According to AM05, Al3Ga3As4Sb2 (Cm) has an electron band mass of 0.06 m0.
According to GGA-PBE, Ti2N2O (Cmc2_1) has an electron band mass of 0.94 m0.